{"compound": "TbGeO3Cl", "space_group": "C2/m, monoclinic", "method": "r2SCAN meta-GGA", "formation energy [eV/atom]": -2.62}
{"compound": "CaZn2P2", "space_group": "P-3m1", "method": "HSE06 hybrid DFT", "formation energy [eV/atom]": -0.81}
{"compound": "GdAlO3 perovskite", "space_group": "Pnma", "lab value": "formation enthalpy = -1785 kJ/mol, or -3.7001 eV/atom (perovskite, 298 K)", "method": "HSE06 hybrid DFT", "formation energy [eV/atom]": -3.40}
{"compound": "Dy3Ni4Si4", "space_group": "Immm, orthorhombic", "method": "r2SCAN meta-GGA", "formation energy [eV/atom]": -0.87}